crystal, space group, system, theory, formation energy [eV per atom], lab value
Cu2Sb-type MnAlGe, P4/nmm, -, r²SCAN, -0.20, -
K2MoBr6, I4/m, -, r2SCAN+U, -1.30, -
tetragonal BiF5, I4/m, -, r2SCAN+rVV10, -1.98, -
Rb2CuMnCl6, I4/mmm, -, r2SCAN+U+rVV10, -1.66, -
tetragonal K2MgNiF6, P4/mmm, -, r2SCAN+U, -3.13, -
cubic Mg4Se3, P-43m, -, r2SCANh, -1.07, -
Ba2BeIrO6, P-3m1, -, r²SCAN, -2.14, -
rhombohedral BaTiO3, -, -, r2SCANh, -3.43, BaTiO3 (P4mm): formation enthalpy -1659.8 kJ/mol (298 K)
hexagonal Be3BN3, P6_3cm, -, GGA-PBE, -0.85, -
orthorhombic IrO(OH), Pmn2_1, -, r²SCAN, -0.81, -
MnNi4In, P4/mmm, -, r²SCAN, -0.10, -
monoclinic WRh6Pt2Zn, P2/m, -, r²SCAN, -0.21, -
tetragonal Nb5Sb4, I4/m, -, GGA-PBE, -0.31, -
tetragonal Rb2PdI2Br4, I4/mmm, -, r2SCAN+rVV10, -1.05, -
tetragonal La2Ru2In, P4/mbm, no spin, r²SCAN, -0.30, -
hexagonal YPdAl, P-62m, -, r²SCAN, -0.90, -